DFT results

Q: What does r2SCAN+rVV10 give for monoclinic Si2(CN2)N2 [P2_1, No. 4]?
A: The heat of formation is -0.81 eV atom⁻¹.